First-principles data

Compound & Space group & System & Method & Remark & Result \\
\hline
H6AlO4Cl & C2/c & neutral Cu interstitial, 48-atom cell & DFT (PBEsol) & - & net spin moment of the cell 1 μB; largest spin moment on one atom 0.235 μB \\
spinel cadmium thioaluminate & - & neutral V$_{Cd}$, simulation box of 28 atoms & r2SCAN+rVV10 & doubtful: the moment doesn't fit the electron count, so bands are partly filled on this k-mesh & net spin moment of the cell 1.469 μB; largest spin moment on one atom 0.187 μB \\
LiBeAs & P4/nmm & neutral H interstitial, 48-atom cell & AM05 & doubtful & net spin moment of the cell 0.463 μB; largest spin moment on one atom 0.103 μB \\
TiSiC$_2$ & P3m1 & As$_{C}$ (site 6 of 6), substitution level 1/18 & DFT (PBE) & doubtful & net spin moment of the cell 0.001 μB; largest spin moment on one atom 0.000 μB \\
titanium dioxide (TiO$_2$) & P6$_2$22 & Al$_{Ti}$, substitution level 1/9 & DFT (PBEsol) & - & net spin moment of the cell 1 μB; largest spin moment on one atom 0.137 μB \\
wurtzite beryllium telluride & - & neutral V$_{Be}$, simulation box of 48 atoms & HSE06 hybrid DFT & doubtful & net spin moment of the cell 2 μB \\
GaScCu$_2$O$_4$ & P$\bar{3}$m1 & Cd$_{Cu}$, 12.5% Cd substitution & WC & doubtful & net spin moment of the cell 0.436 μB; largest spin moment on one atom 0.059 μB \\
W4S5Se3 & P3m1 & Ta substituting for W (site 4 of 4), 1 in 12 & PBE+D3(BJ) & doubtful & net spin moment of the cell 0.205 μB; largest spin moment on one atom 0.034 μB \\
InAlPAs & P3m1 & neutral In vacancy, 36-atom cell & r2SCAN meta-GGA & doubtful & net spin moment of the cell 0.500 μB; largest spin moment on one atom 0.121 μB \\
manganese titanate-I & - & Sb$_{Ti}$, substitution level 1/8 & DFT (PBEsol) & - & net spin moment of the cell 1 μB; largest spin moment on one atom 3.820 μB \\
AlBAs2 & I212121 & neutral As vacancy (site 3 of 3), 32-atom cell & r2SCAN meta-GGA & - & net spin moment of the cell 0.999 μB; largest spin moment on one atom 0.187 μB \\
Mn$_3$Zn$_2$O$_8$ & P6$_3$mc & Al$_{Zn}$ (4-fold site), substitution level 1/4 & DFT (PBE) & - & net spin moment of the cell 17 μB; largest spin moment on one atom 2.639 μB \\
B$_2$SbAs & R3m & neutral V$_{B}$ (next to 1 As and 3 Sb), simulation box of 32 atoms & PBEsol0 & doubtful & net spin moment of the cell 0.250 μB; largest spin moment on one atom 0.072 μB \\
GeSi2 & Cm & neutral Si vacancy (site 8 of 8), 36-atom cell & HSE06 hybrid DFT & doubtful & net spin moment of the cell 0.000 μB \\
Mn2AlAs & P21 & Si substituting for Al, 25% Si & DFT (PBEsol) & - & net spin moment of the cell 14.68 μB; largest spin moment on one atom 2.365 μB \\
SnNaP & P6$_3$mc & neutral P$_{i}$, simulation box of 24 atoms & DFT (PBEsol) & doubtful: the moment doesn't fit the electron count, so bands are partly filled on this k-mesh & net spin moment of the cell 0.655 μB; largest spin moment on one atom 0.103 μB \\
CdNiTi2O6 & R3 & Ag substituting for Cd, 1 in 4 & DFT (PBE) & - & net spin moment of the cell 9 μB; largest spin moment on one atom 1.594 μB \\
ordered Sn$_{0.5}$Ge$_{2.5}$N$_4$ & R$\bar{3}$m & Ga$_{Ge}$ (4-fold site), 20% Ga substitution & TASK & - & net spin moment of the cell 1 μB; largest spin moment on one atom 0.090 μB \\
Cd$_3$S$_2$Se & P3m1 & As$_{Se}$ (site 2 of 2), 25% As substitution & DFT (PBEsol) & doubtful & net spin moment of the cell 0.203 μB; largest spin moment on one atom 0.065 μB \\
rocksalt sodium bromide & Fm$\bar{3}$m & Se$_{Br}$, substitution level 1/16 & DFT (PBE) & - & net spin moment of the cell 1 μB; largest spin moment on one atom 0.327 μB \\
γ-Ta$_2$Ba$_4$O$_9$ & P6$_3$/m & neutral V$_{Ba}$ (site 1 of 3), simulation box of 30 atoms & DFT (PBEsol) & doubtful & net spin moment of the cell 0.000 μB; largest spin moment on one atom 0.000 μB \\
ordered Ge$_{1.5}$Si$_{1.5}$N$_4$ & R3 & neutral V$_{N}$ (next to 2 Ge and 1 Si), simulation box of 28 atoms & PBE+D3 & - & net spin moment of the cell 0.999 μB; largest spin moment on one atom 0.243 μB \\
ordered AgCl$_{0.5}$Br$_{0.5}$ & R$\bar{3}$m & Hg$_{Ag}$, substitution level 1/14 & r2SCAN meta-GGA & - & net spin moment of the cell 0.926 μB; largest spin moment on one atom 0.283 μB \\
Ta2O5 & Cmmm & neutral Ta vacancy, 28-atom cell & vdW-DF-cx & doubtful: the moment doesn't fit the electron count, so bands are partly filled on this k-mesh & net spin moment of the cell 2.066 μB; largest spin moment on one atom 1.001 μB \\
3C-SiC & F-43m & N substituting for C, 1 in 27 & SCAN & doubtful & net spin moment of the cell 0.000 μB; largest spin moment on one atom 0.000 μB \\
PbF2 & Immm & O substituting for F, under +1.6% of biaxial strain in the (110) plane, 6.25% O & DFT (PBE) & - & net spin moment of the cell 1 μB; largest spin moment on one atom 0.511 μB \\
Al$_3$PAsSb & P3m1 & Se$_{P}$, substitution level 1/4 & r2SCAN meta-GGA & doubtful & net spin moment of the cell 0.333 μB; largest spin moment on one atom 0.012 μB \\
ordered In$_{0.5}$Al$_{1.5}$O$_3$ & R3 & neutral V$_{In}$, simulation box of 40 atoms & WC & - & net spin moment of the cell 3 μB; largest spin moment on one atom 0.526 μB \\
ordered MoSe$_{0.5}$Te$_{1.5}$ & P3m1 & neutral V$_{Se}$, simulation box of 24 atoms & HSEsol & doubtful & net spin moment of the cell 0.500 μB; largest spin moment on one atom 0.189 μB \\
InGaN2 & Cm & neutral Ga vacancy (site 2 of 3), 36-atom cell & r2SCAN meta-GGA & - & net spin moment of the cell 3 μB; largest spin moment on one atom 0.600 μB \\
antimony sulfoiodide (SbSI) & Pnma & Te$_{I}$, substitution level 1/8 & DFT-LDA & doubtful: the moment doesn't fit the electron count, so bands are partly filled on this k-mesh & net spin moment of the cell 0.866 μB; largest spin moment on one atom 0.215 μB \\
HgZn5SeTe5 & P3m1 & Ga substituting for Zn (site 2 of 5), 1 in 15 & DFT (PBE) & doubtful & net spin moment of the cell 0.332 μB; largest spin moment on one atom 0.065 μB \\